Relaxed structures from a DFT study of Cd on Si's site at the perfect 60° dislocation in Si (Fd-3m)

They can include metastable forms and reference structures, such as a clean host or a free molecule. Learned potentials proposed many of the starting structures, and made any amorphous part.

The defect in the dipole's cell (CdSi575, charge +2), relaxed in r2SCAN:
576
Lattice="18.2425 -18.9558 -1.0481 21.6862 18.9558 0.6063 0 0 15.3992" pbc="T T T"
Si 23.804 -0.408 -0.185
Si 25.947 0.432 -0.188
Si 17.612 -2.759 -0.072
Si 19.832 -16.204 0.013
Si 22.113 -15.408 0.023
Si 20.038 -6.721 0.043
Si 22.249 -5.927 0.038
Si 15.462 -3.598 -0.001
Si 22.076 -3.561 -0.046
Si 24.281 -2.747 -0.029
Si 15.526 -15.406 0.077
Si 15.655 -13.064 0.145
Si 22.273 -13.041 0.071
Si 24.542 -12.28 0.107
Si 17.857 -12.243 0.091
Si 17.892 -9.886 0.107
Si 24.577 -9.891 0.1
Si 20.101 -9.085 0.078
Si 13.493 -6.841 0.146
Si 26.8 -6.683 0.102
Si 15.634 -5.952 0.081
Si 29.016 -5.767 0.148
Si 28.858 -3.353 0.086
Si 11.297 -3.177 0.139
Si 13.537 -9.16 0.178
Si 26.824 -9.093 0.154
Cd 31.299 -2.592 0.245
Si 10.894 -0.929 0.327
Si 11.337 -9.895 0.351
Si 9.128 -6.147 0.483
Si 38.815 -0.425 0.516
Si 34.619 0.463 0.535
Si 6.915 -6.795 0.609
Si 9.146 -3.861 0.595
Si 32.385 -0.153 0.596
Si 5.003 -2.748 0.759
Si 35.004 2.786 0.755
Si 30.791 3.807 0.925
Si 33.023 6.752 0.891
Si 5.446 -0.412 0.97
Si 7.717 0.314 1.037
Si 1.16 0.408 0.975
Si 30.81 6.1 1.019
Si 8.406 2.625 1.131
Si 28.598 9.853 1.146
Si 29.05 0.867 1.167
Si 10.843 3.3 1.336
Si 10.841 5.755 1.288
Si 13.091 6.651 1.349
Si 26.442 6.799 1.341
Si 13.082 9.08 1.297
Si 26.398 9.12 1.311
Si 15.384 12.292 1.331
Si 24.306 13.063 1.348
Si 28.635 3.117 1.354
Si 17.67 5.921 1.425
Si 24.292 5.928 1.4
Si 19.884 6.712 1.428
Si 19.832 9.077 1.394
Si 15.335 9.889 1.357
Si 22.046 9.876 1.374
Si 22.098 12.237 1.391
Si 17.666 13.032 1.4
Si 17.844 15.399 1.447
Si 24.472 15.416 1.422
Si 15.616 2.733 1.489
Si 22.303 2.745 1.544
Si 17.826 3.554 1.511
Si 24.459 3.575 1.483
Si 20.131 16.189 1.472
Si 13.97 -0.451 1.669
Si 20.524 -0.411 1.721
Si 16.108 0.395 1.657
Si 22.704 0.402 1.732
Si 27.161 -0.317 1.757
Si 18.735 -3.566 1.871
Si 14.367 -2.802 1.917
Si 20.92 -2.76 1.86
Si 16.547 -16.227 1.985
Si 18.777 -15.397 1.953
Si 18.937 -13.037 2.008
Si 21.173 -12.24 1.997
Si 21.215 -9.872 2.004
Si 16.795 -9.098 2.037
Si 23.45 -9.085 2.016
Si 16.73 -6.744 2.009
Si 23.401 -6.706 1.977
Si 18.914 -5.928 1.96
Si 25.63 -5.89 2.008
Si 12.358 -3.911 2.046
Si 25.465 -3.507 1.954
Si 27.68 -2.642 1.983
Si 14.582 -12.261 2.077
Si 14.611 -9.926 2.102
Si 27.973 -9.905 2.097
Si 30.209 -6.569 2.09
Si 12.432 -6.193 2.121
Si 32.499 -5.77 2.165
Si 10.235 -9.172 2.311
Si 31.163 0.755 2.327
Si 10.228 -6.872 2.37
Si 32.753 -3.35 2.354
Si 35.069 -2.725 2.364
Si 8.131 -2.951 2.55
Si 35.567 -0.399 2.469
Si 37.821 0.393 2.471
Si 5.868 -5.973 2.554
Si 5.948 -3.645 2.656
Si 33.963 3.619 2.692
Si 10.849 -0.896 2.772
Si 31.751 2.972 2.827
Si 34.061 5.948 2.794
Si 2.206 -0.399 2.902
Si 4.491 0.403 2.938
Si 8.572 -0.668 2.958
Si 4.964 2.743 2.997
Si 29.716 6.812 2.991
Si 29.696 9.116 3.045
Si 7.307 3.47 3.059
Si 7.424 5.862 3.089
Si 9.712 6.613 3.189
Si 11.962 9.939 3.198
Si 25.31 9.924 3.227
Si 12.147 2.633 3.316
Si 14.281 5.89 3.294
Si 27.55 6.028 3.252
Si 16.515 6.706 3.334
Si 23.189 6.723 3.322
Si 16.475 9.09 3.288
Si 23.134 9.078 3.294
Si 18.718 9.867 3.317
Si 18.775 12.236 3.322
Si 25.348 12.252 3.261
Si 21.018 13.029 3.326
Si 25.553 2.785 3.428
Si 14.393 3.505 3.377
Si 21.173 3.558 3.448
Si 27.649 3.702 3.382
Si 21.001 5.917 3.361
Si 21.207 15.39 3.388
Si 23.449 16.218 3.372
Si 12.688 0.314 3.498
Si 18.985 2.753 3.458
Si 17.21 -0.417 3.624
Si 19.376 0.404 3.618
Si 23.909 -0.394 3.681
Si 26.083 0.477 3.685
Si 15.473 -3.599 3.845
Si 22.067 -3.556 3.816
Si 17.621 -2.762 3.786
Si 24.272 -2.745 3.843
Si 19.839 -16.196 3.869
Si 15.478 -15.429 3.912
Si 22.116 -15.395 3.874
Si 22.279 -13.028 3.921
Si 17.845 -12.253 3.94
Si 24.591 -9.87 3.949
Si 20.097 -9.087 3.927
Si 20.038 -6.721 3.892
Si 15.635 -5.954 3.937
Si 22.249 -5.924 3.889
Si 29.054 -3.306 3.94
Si 11.219 -2.997 3.851
Si 15.636 -13.076 3.984
Si 24.549 -12.263 3.955
Si 17.886 -9.892 3.957
Si 26.845 -9.067 4.003
Si 26.828 -6.644 3.952
Si 29.079 -5.749 4.007
Si 13.543 -9.184 4.058
Si 13.508 -6.874 4.051
Si 11.337 -9.906 4.208
Si 31.498 -2.602 4.185
Si 9.137 -6.101 4.32
Si 32.082 -0.276 4.253
Si 34.426 0.422 4.34
Si 9.139 -3.803 4.417
Si 38.841 -0.427 4.384
Si 6.925 -6.768 4.451
Si 5.029 -2.753 4.627
Si 34.936 2.742 4.584
Si 1.16 0.417 4.826
Si 30.796 3.805 4.82
Si 33.016 6.743 4.753
Si 5.549 -0.426 4.861
Si 30.797 6.097 4.893
Si 7.889 0.292 4.975
Si 8.44 2.631 4.992
Si 28.601 9.878 4.992
Si 10.848 5.761 5.141
Si 26.426 6.844 5.139
Si 13.083 9.087 5.142
Si 26.394 9.156 5.132
Si 10.859 3.309 5.195
Si 24.293 5.936 5.245
Si 13.097 6.656 5.197
Si 19.833 9.076 5.244
Si 15.334 9.903 5.189
Si 22.048 9.875 5.226
Si 22.102 12.237 5.244
Si 15.378 12.318 5.171
Si 17.669 13.035 5.245
Si 24.314 13.057 5.21
Si 15.605 2.733 5.335
Si 28.715 2.971 5.344
Si 24.447 3.581 5.338
Si 17.667 5.918 5.273
Si 19.883 6.709 5.281
Si 17.887 15.396 5.328
Si 24.488 15.414 5.285
Si 20.16 16.189 5.333
Si 22.294 2.752 5.388
Si 17.821 3.548 5.36
Si 13.835 -0.496 5.492
Si 16.002 0.384 5.491
Si 22.705 0.408 5.548
Si 20.537 -0.411 5.552
Si 18.735 -3.569 5.729
Si 20.916 -2.761 5.717
Si 27.241 -0.325 5.678
Si 16.518 -16.233 5.823
Si 18.759 -15.404 5.799
Si 21.169 -12.242 5.848
Si 23.408 -6.703 5.826
Si 18.92 -5.929 5.812
Si 12.283 -3.741 5.808
Si 25.523 -3.507 5.781
Si 14.367 -2.805 5.754
Si 27.778 -2.642 5.837
Si 18.93 -13.042 5.857
Si 14.596 -12.276 5.932
Si 21.216 -9.872 5.854
Si 27.973 -9.907 5.948
Si 16.799 -9.097 5.888
Si 23.453 -9.084 5.866
Si 16.738 -6.742 5.86
Si 12.384 -6.065 5.938
Si 25.643 -5.889 5.861
Si 14.628 -9.951 5.962
Si 30.221 -6.599 5.959
Si 32.511 -5.848 6.055
Si 32.649 -3.458 6.106
Si 10.238 -9.149 6.154
Si 10.219 -6.847 6.211
Si 35.001 -2.746 6.183
Si 35.48 -0.411 6.261
Si 37.768 0.386 6.294
Si 31.375 0.668 6.26
Si 5.888 -5.973 6.414
Si 8.195 -2.953 6.423
Si 29.091 0.87 6.418
Si 5.996 -3.641 6.52
Si 34.002 3.626 6.551
Si 34.076 5.949 6.647
Si 2.192 -0.396 6.738
Si 4.455 0.415 6.75
Si 31.815 2.943 6.673
Si 4.964 2.749 6.84
Si 29.703 6.847 6.843
Si 8.774 -0.727 6.915
Si 7.307 3.484 6.899
Si 7.423 5.872 6.934
Si 29.698 9.144 6.894
Si 9.71 6.615 7.037
Si 27.572 3.88 7.15
Si 14.278 5.883 7.144
Si 27.498 6.163 7.072
Si 16.47 9.093 7.13
Si 23.141 9.079 7.145
Si 11.96 9.921 7.052
Si 25.328 9.9 7.09
Si 25.367 12.238 7.118
Si 12.15 2.602 7.175
Si 14.389 3.495 7.229
Si 21.009 5.916 7.212
Si 16.509 6.705 7.177
Si 23.198 6.724 7.174
Si 18.714 9.864 7.165
Si 18.769 12.232 7.173
Si 21.013 13.025 7.175
Si 21.213 15.384 7.247
Si 23.445 16.22 7.22
Si 18.988 2.751 7.306
Si 25.555 2.784 7.266
Si 21.176 3.554 7.301
Si 17.207 -0.413 7.438
Si 12.749 0.288 7.42
Si 19.387 0.402 7.446
Si 23.813 -0.404 7.513
Si 25.957 0.434 7.51
Si 17.604 -2.757 7.629
Si 19.832 -16.202 7.714
Si 22.115 -15.403 7.723
Si 20.04 -6.722 7.743
Si 22.252 -5.926 7.738
Si 15.456 -3.597 7.7
Si 22.09 -3.559 7.654
Si 24.303 -2.741 7.673
Si 15.485 -15.437 7.772
Si 15.639 -13.086 7.843
Si 22.278 -13.034 7.771
Si 17.844 -12.254 7.791
Si 24.55 -12.268 7.807
Si 17.888 -9.893 7.807
Si 24.592 -9.873 7.8
Si 20.098 -9.087 7.778
Si 13.493 -6.837 7.846
Si 26.835 -6.644 7.806
Si 15.633 -5.95 7.781
Si 29.084 -3.304 7.819
Si 11.297 -3.177 7.84
Si 13.537 -9.155 7.878
Si 26.847 -9.07 7.855
Si 29.09 -5.755 7.865
Si 31.534 -2.634 8.021
Si 10.894 -0.928 8.028
Si 11.338 -9.888 8.052
Si 9.129 -6.146 8.185
Si 38.811 -0.426 8.218
Si 32.234 -0.333 8.168
Si 34.509 0.394 8.227
Si 6.917 -6.798 8.317
Si 9.146 -3.861 8.296
Si 34.953 2.727 8.441
Si 5.013 -2.751 8.459
Si 30.792 3.832 8.63
Si 33.023 6.763 8.592
Si 5.45 -0.413 8.671
Si 7.72 0.313 8.737
Si 1.159 0.409 8.676
Si 30.81 6.116 8.726
Si 8.407 2.624 8.831
Si 29.044 0.896 8.867
Si 28.6 9.849 8.86
Si 10.843 3.298 9.036
Si 10.841 5.752 8.987
Si 13.092 6.644 9.047
Si 26.439 6.804 9.05
Si 13.082 9.07 8.996
Si 26.397 9.123 9.016
Si 15.339 9.87 9.05
Si 15.387 12.264 9.037
Si 24.308 13.06 9.048
Si 28.637 3.144 9.055
Si 17.67 5.919 9.115
Si 24.292 5.928 9.103
Si 19.884 6.711 9.126
Si 19.833 9.076 9.091
Si 22.047 9.873 9.073
Si 22.1 12.234 9.091
Si 17.664 13.025 9.098
Si 24.485 15.412 9.123
Si 15.615 2.733 9.187
Si 22.303 2.746 9.244
Si 17.825 3.552 9.205
Si 24.459 3.575 9.185
Si 17.844 15.394 9.157
Si 20.133 16.187 9.172
Si 13.969 -0.451 9.368
Si 20.524 -0.41 9.418
Si 16.107 0.396 9.355
Si 22.705 0.403 9.429
Si 20.914 -2.761 9.549
Si 27.173 -0.305 9.459
Si 18.761 -15.404 9.648
Si 18.731 -3.568 9.565
Si 25.527 -3.5 9.629
Si 14.364 -2.802 9.618
Si 16.526 -16.242 9.677
Si 18.932 -13.042 9.706
Si 21.169 -12.24 9.695
Si 21.217 -9.871 9.702
Si 16.791 -9.102 9.736
Si 23.454 -9.081 9.715
Si 16.728 -6.747 9.707
Si 23.41 -6.701 9.674
Si 18.911 -5.929 9.658
Si 25.644 -5.885 9.708
Si 12.355 -3.912 9.748
Si 27.776 -2.617 9.689
Si 14.576 -12.269 9.774
Si 14.609 -9.932 9.799
Si 27.971 -9.917 9.799
Si 30.222 -6.617 9.814
Si 12.431 -6.194 9.822
Si 32.516 -5.885 9.912
Si 32.64 -3.502 9.932
Si 10.235 -9.174 10.014
Si 34.993 -2.767 10.041
Si 31.167 0.689 9.996
Si 10.227 -6.873 10.073
Si 35.513 -0.437 10.143
Si 37.78 0.376 10.159
Si 5.868 -5.972 10.258
Si 8.134 -2.952 10.252
Si 5.951 -3.646 10.359
Si 33.958 3.605 10.381
Si 10.849 -0.897 10.474
Si 31.759 2.908 10.487
Si 34.057 5.934 10.486
Si 2.207 -0.4 10.6
Si 4.491 0.404 10.636
Si 8.573 -0.668 10.659
Si 4.963 2.742 10.695
Si 29.724 6.791 10.709
Si 7.306 3.467 10.757
Si 7.423 5.859 10.788
Si 29.702 9.101 10.759
Si 9.709 6.605 10.888
Si 11.958 9.907 10.904
Si 25.309 9.924 10.932
Si 12.147 2.63 11.016
Si 14.281 5.884 10.994
Si 27.55 6.023 10.959
Si 16.519 6.69 11.028
Si 23.187 6.722 11.023
Si 16.481 9.066 10.982
Si 23.133 9.077 10.995
Si 18.718 9.861 11.014
Si 18.774 12.231 11.023
Si 25.347 12.252 10.963
Si 21.017 13.026 11.023
Si 25.555 2.782 11.13
Si 14.392 3.501 11.077
Si 21.171 3.557 11.148
Si 27.652 3.696 11.091
Si 20.999 5.917 11.061
Si 21.217 15.387 11.081
Si 23.456 16.216 11.067
Si 12.689 0.313 11.198
Si 18.983 2.753 11.156
Si 17.21 -0.418 11.322
Si 19.375 0.404 11.315
Si 23.906 -0.395 11.375
Si 26.08 0.474 11.388
Si 15.472 -3.602 11.543
Si 22.068 -3.559 11.491
Si 17.62 -2.763 11.483
Si 24.274 -2.748 11.505
Si 19.833 -16.199 11.562
Si 15.469 -15.439 11.609
Si 22.112 -15.397 11.57
Si 22.276 -13.03 11.618
Si 17.84 -12.258 11.638
Si 24.589 -9.874 11.648
Si 20.095 -9.09 11.624
Si 20.036 -6.724 11.587
Si 15.633 -5.958 11.636
Si 22.246 -5.927 11.582
Si 11.219 -2.997 11.554
Si 15.631 -13.085 11.68
Si 24.547 -12.266 11.653
Si 17.884 -9.896 11.654
Si 26.843 -9.074 11.703
Si 26.826 -6.652 11.655
Si 29.078 -5.765 11.71
Si 29.064 -3.32 11.672
Si 13.54 -9.193 11.757
Si 13.506 -6.881 11.75
Si 31.526 -2.686 11.844
Si 11.335 -9.921 11.908
Si 32.088 -0.355 11.92
Si 9.137 -6.102 12.021
Si 34.418 0.399 12.033
Si 9.139 -3.803 12.121
Si 38.827 -0.433 12.067
Si 6.925 -6.77 12.154
Si 5.027 -2.75 12.326
Si 34.928 2.722 12.27
Si 33.016 6.724 12.449
Si 1.15 0.415 12.517
Si 30.824 3.71 12.515
Si 5.547 -0.424 12.56
Si 30.815 6.025 12.599
Si 7.887 0.292 12.675
Si 8.438 2.628 12.691
Si 28.601 9.876 12.695
Si 10.846 5.753 12.841
Si 26.426 6.84 12.842
Si 13.083 9.067 12.85
Si 26.394 9.153 12.835
Si 10.857 3.304 12.894
Si 24.291 5.934 12.945
Si 13.094 6.644 12.899
Si 19.831 9.076 12.945
Si 15.345 9.848 12.894
Si 22.046 9.875 12.926
Si 15.393 12.23 12.884
Si 22.099 12.238 12.944
Si 17.663 13.017 12.948
Si 24.311 13.059 12.91
Si 15.604 2.732 13.036
Si 28.727 2.924 13.044
Si 24.446 3.579 13.037
Si 17.666 5.916 12.976
Si 19.882 6.708 12.981
Si 17.87 15.384 12.997
Si 24.486 15.414 12.985
Si 20.147 16.181 13.008
Si 22.293 2.75 13.087
Si 17.821 3.546 13.061
Si 13.836 -0.498 13.192
Si 20.535 -0.412 13.25
Si 16.003 0.382 13.192
Si 22.703 0.406 13.247
Si 18.739 -3.571 13.422
Si 20.922 -2.762 13.404
Si 27.216 -0.351 13.381
Si 16.519 -16.236 13.518
Si 18.759 -15.408 13.495
Si 21.166 -12.247 13.546
Si 23.394 -6.714 13.521
Si 18.92 -5.932 13.509
Si 12.284 -3.745 13.509
Si 25.459 -3.524 13.451
Si 14.369 -2.807 13.454
Si 27.679 -2.682 13.513
Si 18.929 -13.045 13.554
Si 14.592 -12.289 13.631
Si 21.21 -9.878 13.551
Si 27.97 -9.911 13.649
Si 16.796 -9.102 13.586
Si 23.445 -9.093 13.564
Si 16.736 -6.745 13.558
Si 12.384 -6.069 13.637
Si 25.622 -5.904 13.555
Si 14.624 -9.96 13.66
Si 30.218 -6.596 13.667
Si 32.526 -5.869 13.726
Si 32.699 -3.509 13.727
Si 10.238 -9.157 13.851
Si 10.219 -6.853 13.91
Si 35.005 -2.767 13.856
Si 35.486 -0.429 13.949
Si 37.769 0.379 13.987
Si 31.373 0.523 13.968
Si 5.884 -5.967 14.111
Si 8.192 -2.952 14.125
Si 29.09 0.812 14.127
Si 5.991 -3.636 14.22
Si 33.999 3.594 14.248
Si 34.07 5.928 14.346
Si 2.185 -0.396 14.431
Si 4.45 0.415 14.446
Si 31.829 2.848 14.406
Si 4.96 2.748 14.537
Si 29.711 6.821 14.529
Si 8.773 -0.726 14.615
Si 7.304 3.482 14.597
Si 7.42 5.869 14.633
Si 29.702 9.126 14.587
Si 9.708 6.612 14.736
Si 27.582 3.855 14.843
Si 14.277 5.88 14.848
Si 27.505 6.141 14.766
Si 16.472 9.081 14.843
Si 23.139 9.08 14.845
Si 11.958 9.924 14.752
Si 25.326 9.901 14.789
Si 25.364 12.239 14.817
Si 12.149 2.6 14.875
Si 14.389 3.493 14.931
Si 21.008 5.915 14.912
Si 16.511 6.699 14.888
Si 23.196 6.725 14.873
Si 18.713 9.862 14.867
Si 18.769 12.231 14.874
Si 21.011 13.026 14.875
Si 21.197 15.387 14.935
Si 23.433 16.222 14.915
Si 18.987 2.751 15.008
Si 25.554 2.779 14.963
Si 21.176 3.554 15.001
Si 17.209 -0.414 15.139
Si 12.75 0.287 15.12
Si 19.387 0.401 15.148
